{"compound": "AlCNb2 MAX phase (10-10)", "system": "13.4 Å thick film", "method": "PBEsol", "electronic density of states near the Fermi level (within about 0.2 eV) [states/eV per atom]": 0.530}